Computed values

Pd6InSb [P-6m2]
functional: LAK
density of states N(E) averaged over approximately EF ± 0.4 eV: 0.382 states/eV per atom

Al4NP3 [Cm]
functional: r2SCAN+rVV10
remark: doubtful: it includes the strain energy of another functional's geometry
E_form: -0.79 eV/atom

SrRh2Zn, (11-20) film, about 11 Å thick (on the ordered crystal's own axes), with Co for the outermost Rh
functional: DFT (PBEsol)
computed electronic band gap: 0.00 eV

Zn4STe3 [P-43m]
functional: r2SCAN meta-GGA
E_form: -0.63 eV/atom